Computed values

[r2SCAN] Mo2W (Cmmm): R(450 nm) = 59 %, R(550 nm) = 57 %, R(633 nm) = 57 %, R(650 nm) = 57 %
[r2SCAN+rVV10] C13H21NO2 (P-1): average volume of carbon atoms by Bader partitioning = 9.4 Å³, average volume of hydrogen atoms by Bader partitioning = 6.1 Å³, average volume of oxygen atoms by Bader partitioning = 17.0 Å³, average volume of nitrogen atoms by Bader partitioning = 13.0 Å³
[r2SCAN+rVV10] Br7Ga2Hg2 (Cm): enthalpy of formation = -0.68 eV per atom
[r2SCAN] Y4MgIn2 (R-3m): first-neighbor distance r(Y–In) = 3.12 Å, first-neighbor distance r(Y–Mg) = 3.29 Å